{"compound": "a-Ge–As–Se (30 at.% Ge, 21 at.% As and 49 at.% Se)", "method": "r2SCAN with HSE06's shift", "remark": "a learned potential made the glass", "refractive index at 1550 nm": 3.063}